According to GGA-PBEsol, a two-dimensional (2D) nanosheet of Hf2S3Se has a valence band maximum below the vacuum level of 5.93 eV.
According to DFT-LDA, a two-dimensional (2D) nanosheet of GeSe (-1% uniaxial strain in its plane, at right angles to a shortest lattice vector) has a valence band maximum below the vacuum level of 4.45 eV.
According to HSE06@PBE, a two-dimensional (2D) nanosheet of InSe (-1.5% biaxial strain in its plane) has a valence band maximum below the vacuum level of 6.47 eV.
According to revPBE, a two-dimensional (2D) nanosheet of Mg2GeSe6S has a valence band maximum below the vacuum level of 6.00 eV.
At the GGA-PBE level, a two-dimensional (2D) nanosheet of SnMgO2 (-3% uniaxial strain along a shortest lattice vector) (remark: doubtful) shows a valence band maximum below the vacuum level of 3.54 eV.
At the r²SCAN level, a two-dimensional (2D) nanosheet of BiScSeTe2 (+2.4% uniaxial strain along a shortest lattice vector) shows a valence band maximum below the vacuum level of 5.63 eV.
According to r²SCAN+rVV10, a two-dimensional (2D) nanosheet of WSe2 has a valence band maximum below the vacuum level of 5.34 eV.
At the GGA-PBE level, a two-dimensional (2D) nanosheet of CoNiBr4 (+0.75% biaxial strain in its plane) shows a valence band maximum below the vacuum level of 6.10 eV.
According to GGA-PBEsol, a two-dimensional (2D) nanosheet of Tl2O (-3% biaxial strain in its plane) has a valence band maximum below the vacuum level of 4.86 eV.
At the GGA-PBE level, a two-dimensional (2D) nanosheet of ScSb3Se2Te4 (remark: doubtful) shows a valence band maximum below the vacuum level of 4.84 eV.
According to r²SCAN, a two-dimensional (2D) nanosheet of Pb2Sn2I7Br (+4% biaxial strain in its plane) (remark: doubtful) has a valence band maximum below the vacuum level of 6.42 eV.
At the revPBE level, a two-dimensional (2D) nanosheet of Ge4NH4I (remark: doubtful) shows a valence band maximum below the vacuum level of 4.49 eV.
According to PBEsol+D3(BJ), a two-dimensional (2D) nanosheet of P has a valence band maximum below the vacuum level of 4.80 eV.
At the GGA-PBEsol level, a two-dimensional (2D) nanosheet of Bi2SeTe2 (+2% uniaxial strain in its plane, at right angles to a shortest lattice vector, other dimensions held) (remark: doubtful) shows a valence band maximum below the vacuum level of 5.98 eV.
At the r²SCAN level, a two-dimensional (2D) nanosheet of WS2 (on the lattice of WSe2) shows a valence band maximum below the vacuum level of 5.61 eV.
According to GGA-PBE, a two-dimensional (2D) nanosheet of CdF2 has a valence band maximum below the vacuum level of 8.78 eV.
According to GGA-PBEsol, a two-dimensional (2D) nanosheet of MoSe2 (+2% biaxial strain in its plane) has a valence band maximum below the vacuum level of 5.45 eV.
At the DFT-LDA level, a two-dimensional (2D) nanosheet of InGaSe2 (remark: doubtful) shows a valence band maximum below the vacuum level of 6.04 eV.
At the r²SCAN level, a two-dimensional (2D) nanosheet of CdSMoO6 shows a valence band maximum below the vacuum level of 9.14 eV.
According to revPBE, a two-dimensional (2D) nanosheet of WTe2 has a valence band maximum below the vacuum level of 4.54 eV.
At the DFT-LDA level, a two-dimensional (2D) nanosheet of PbTiBr6 (+1.6% uniaxial strain along a shortest lattice vector) shows a valence band maximum below the vacuum level of 6.79 eV.
According to r²SCAN, a two-dimensional (2D) nanosheet of MoSSe (+1% biaxial strain in its plane) (remark: doubtful) has a valence band maximum below the vacuum level of 6.11 eV.
According to HSE, a two-dimensional (2D) nanosheet of In2TeSe (+2% uniaxial strain in its plane, at right angles to a shortest lattice vector, other dimensions held) (remark: doubtful) has a valence band maximum below the vacuum level of 5.83 eV.
At the PW91 level, a two-dimensional (2D) nanosheet of WMoSe4 shows a valence band maximum below the vacuum level of 5.26 eV.
According to GGA-PBEsol, a two-dimensional (2D) nanosheet of GeS (on the lattice of GeSe) has a valence band maximum below the vacuum level of 5.10 eV.
According to HSE, a sheet of ScTeCl (on the lattice of GaTeCl) has a valence band maximum below the vacuum level of 7.73 eV.
According to DFT-LDA, a two-dimensional (2D) nanosheet of Zn4Se3Te (remark: doubtful) has a valence band maximum below the vacuum level of 5.47 eV.
At the GGA-PBE level, a two-dimensional (2D) nanosheet of SnSSe (remark: doubtful) shows a valence band maximum below the vacuum level of 6.39 eV.
According to r²SCAN, a sheet of CaCl2 has a valence band maximum below the vacuum level of 8.57 eV.
According to GGA-PBEsol, a two-dimensional (2D) nanosheet of HfNBr has a valence band maximum below the vacuum level of 6.08 eV.
At the r²SCAN+rVV10 level, a two-dimensional (2D) nanosheet of TiSn2S6 shows a valence band maximum below the vacuum level of 6.69 eV.
At the HSE level, a two-dimensional (2D) nanosheet of H2MnO2 (-1% biaxial strain in its plane) shows a valence band maximum below the vacuum level of 3.21 eV.